DFT results

Formula; Symmetry; Theory; Density of states within about 0.4 eV of the Fermi level [states/eV per atom]
Au5In6Sb4; #1; hybrid DFT (HSE06); 0.321